Calculations on hcp Sc [P6_3/mmc] with r²SCAN+rVV10, with independent particles yield an optical constant k of the film at 365 nm of 2.31 and a n_film(365 nm) of 1.40. Calculations on HfMgN2 [I4_1/amd] with r²SCAN, without spin-orbit coupling, at 300 K yield a DOS effective mass of electrons m_de of 0.38 m_e and a m*_DOS,h of 1.37 m_e. With r2SCAN, we obtain for a (11-20) slab of cinnabar-type HgSe an E_surf of 0.2 J/m². With HSE06, on the structure from r²SCAN+rVV10, of the electrons alone, at long wavelengths, we obtain for BiSbTe3 [R3m] a birefringence Δn calculated with HSE06 of 1.217 and a refractive index n (HSE06) of 5.227.